| crystal | space group | functional | result |
|---|---|---|---|
| NaEuCoH6 | F-43m | r2SCAN meta-GGA | real part ε_1 of the complex permittivity for 633 nm light 3.3; optical dielectric constant (imaginary part, 633 nm) 0.84 |
| lanthanum heptatantalate | P-6c2 | r2SCAN shifted to the HSE06 gap | long-wavelength limit of the optical refractive index n_∞ 2.16; clamped-ion dielectric permittivity ε(∞) 4.67; refractive index at 589 nm 2.22; double refraction at long wavelengths 0.066; double refraction for 589 nm light 0.076; Abbe number 29 |
| RhSr2N2 | I4/mmm | r2SCAN meta-GGA | ε_2^inter(3 eV) 9.8; ε_2^inter(5 eV) 4.2 |
| Co5B2P | I4/mcm | r2SCAN meta-GGA | (ρλ)_max (worst transport axis) 22.3 ×10⁻¹⁶ Ω m²; transport spin polarization 83 % |
| GaInZnTi | Pmmm | r2SCAN meta-GGA | zz component of the Ga electric-field-gradient tensor in its principal axis system 7.72 ×10²¹ V/m²; (V_xx − V_yy)/V_zz at the Ga site 0.15; magnitude of the Ga quadrupole coupling constant 31.9 MHz; position of the highest-frequency peak in the gallium NQR spectrum 16.0 MHz |
| In19Mg | P4/mmm | r2SCAN meta-GGA | color coordinate L* 96; color coordinate a* 0.00; CIELAB b* 0.00; C* 0.00 |
| SnCrPtO6 | P42nm | r2SCAN meta-GGA | Curie transition temperature 79 K; mean-field estimate of the ordering temperature 102 K; Curie–Weiss temperature 102 K; energy width of the spin-wave spectrum 49 meV; stiffness constant D in the magnon dispersion E = Dq² 124 meV Å²; exchange stiffness constant 1.0 pJ/m |
| C10H16Cl6 | C2/c | r2SCAN+rVV10 shifted to the HSE06 gap | long-wavelength limit of the optical refractive index n_∞ 1.66; clamped-ion dielectric permittivity ε(∞) 2.76; refractive index at 589 nm 1.68; double refraction at long wavelengths 0.100; double refraction for 589 nm light 0.106; Abbe number 59 |
| Li2Cs2B2P4O15 | P-1 | r2SCAN meta-GGA | occupation n_2p per O atom 5.0; normalized first moment of the occupied O 2p projected density of states about the VBM -2.98 eV |
| AlNiNd | P-62m | r2SCAN meta-GGA | Nd 5d PDOS at E_F (states/eV/Nd atom) 0.76; Ni 3d PDOS at E_F (states/eV/Ni atom) 0.49; Al 3p PDOS at E_F (states/eV/Al atom) 0.66 |
| SrYCuTeS2 | Cmcm | r2SCAN+rVV10 | energy above hull (E_hull) 67 meV/atom; cohesive energy E_c 4.92 eV per atom; theoretical density 4.70 g/cm³; formation energy with SOC -1.735 eV per atom |
| PtCa | P63/mmc | r2SCAN meta-GGA | ΔE_f -1.0 eV per atom |